Simulation summary

transition-state theory on r2SCAN+rVV10 (no better than guessing on published processes) gives the initial uptake of MoCl5 after the inhibitor aniline (100 Pa; a full layer wherever it stays) on bare Mo(110) versus α-cristobalite SiO2(101) with 4.9 Si-H per nm² (precursor partial pressure 10 Pa) (remark: this method missed its lab check on sticking probabilities; first steps on ideal surfaces, not a film's selectivity; the limits are for a further step that takes 1 s or no time; this approach missed its lab check on selectivity) a lower limit of log10 of the uptake rate on Mo(110) over that on H-terminated cristobalite (250 °C) of 9, a lower limit of log10 of the uptake rate on Mo(110) over that on H-terminated cristobalite (400 °C) of 6.3, a lower limit of log10 of the uptake rate on Mo(110) over that on H-terminated cristobalite (550 °C) of 5.1, a upper limit of log10 of the uptake rate on Mo(110) over that on H-terminated cristobalite (250 °C) of 13.2, a upper limit of log10 of the uptake rate on Mo(110) over that on H-terminated cristobalite (400 °C) of 11.3 and a upper limit of log10 of the uptake rate on Mo(110) over that on H-terminated cristobalite (550 °C) of 10.1.